Simulation summary

PET-OMat-S (machine-learned potential) predicts that GeVN2 in No. 166 has a wavenumber of the lowest-lying optical phonon at the Brillouin zone centre (negative if imaginary) of -88.66 cm⁻¹. DFT-LDA gives InNbO2 in No. 166 a near-Fermi-level density of states (DOS, window half-width ≈ 0.2 eV) of 0.495 states/eV per atom and an average Fermi velocity of 5.092 10⁵ m/s. DFT (PBE) predicts that wurtzite-derived MgGeN2 (uniaxially strained by +2% along [010]) has an orientationally averaged effective hole mass (harmonic average) of 0.560 m₀. PET-MAD-S 1.6 (machine-learned potential) gives SiGe in P3m1 (+1% biaxial strain in the (10-10) plane) a strain energy Es of 2.412 meV/atom and a mean in-plane normal stress in the tension-positive convention of 1.659 GPa.